Crystal, System, Method, Remark, ¹⁷O NMR quadrupolar coupling parameter C_Q [MHz]
amorphous form of InGaZnO₄, "O atom (bonded to 2 In and 1 Zn at 1.96 to 2.08 Å), pristine, quenched model 3", HSE06 on r2SCAN geometries, such values missed their lab check; a learned potential made the glass, 5.90